With r2SCAN, we obtain for Mg2Cr5S7 in P1 a largest atomic moment of 3.46 μB, a magnetisation of 0.00 T, a size of the spin polarisation at Fermi level of 0.0 % and a lead of parallel spins over the best other order of -41 meV per magnetic atom. With r2SCAN+U, we obtain for BeFeGaO4 in P21/m a volume of 11 Å³/atom.